Crystal  Space group  Case  Functional  Remark  ω$_{max}$(Γ) [cm⁻¹]
Nb4GeSn3  P-43m  -  DFT (r2SCAN)  without LO-TO splitting  259
SrPbP  P4/nmm  -  optB88-vdW  without LO-TO splitting  304
Ca$_2$Mg$_2$Au$_4$AlGa  C222  -3% isotropic strain within the (010) plane  PET-OMat-S (machine-learned potential)  without LO-TO splitting  318
δ-Pd$_2$Al$_3$  -  -  MEAM (force field)  without LO-TO splitting  320
Y$_4$Te$_3$  R$\bar{3}$m  -  DFT (PBEsol)  without LO-TO splitting  190
Ta$_2$HfAl$_9$  Fmmm  -  MACE-MPA-0 (machine-learned potential)  without LO-TO splitting  378
Li$_3$AgCl$_4$  I$\bar{4}$2m  -  DFT (r2SCAN)  without LO-TO splitting  376
Hf$_3$C$_2$  P$\bar{3}$m1  -  DFT (r2SCAN)  without LO-TO splitting  589